Computed values

Ni8In2As (space group P4/mmm) / r2SCAN / g(EF) 0.63 per eV per atom
Zr9Ni11 (space group I4/m) / r2SCAN / g(EF) 0.58 per eV per atom
PdPt2In2 (space group C2/c) / r2SCAN / g(EF) 0.33 per eV per atom
YFeIrGe₂ (yttrium iron iridium germanide) (space group I4̄m2) / r2SCAN / g(EF) 0.57 per eV per atom
V2NiPd9 (space group P4/mmm) / r2SCAN / g(EF) 1.12 per eV per atom
YRh₂Pt₃ intermetallic (space group Cmmm) / r2SCAN / g(EF) 0.67 per eV per atom
BiSc₆Se₃S₂ (space group C2/m) / r2SCAN / g(EF) 0.47 per eV per atom
Ni₂TiSn intermetallic (space group P6₃/mmc) / r2SCAN / g(EF) 0.79 per eV per atom
Mo2FeNi3 (space group P63/mmc) / r2SCAN / g(EF) 0.61 per eV per atom
TiCo₂Al₃ intermetallic (space group P4/mmm) / r2SCAN / g(EF) 0.45 per eV per atom
HfRhCuZn (space group I-4m2) / r2SCAN / g(EF) 0.25 per eV per atom
Ca8PtSn2 (space group C2/m) / r2SCAN / g(EF) 0.30 per eV per atom
BaNiGa3 (space group Cmcm) / r2SCAN / g(EF) 0.51 per eV per atom
Ba3Ir4Sn4 (space group I-43m) / r2SCAN / g(EF) 0.64 per eV per atom
Sc₆GaTe₅ (scandium gallium telluride) (space group C2/m) / r2SCAN+rVV10 / g(EF) 0.55 per eV per atom
BaMg3 (space group Cmcm) / r2SCAN / g(EF) 0.63 per eV per atom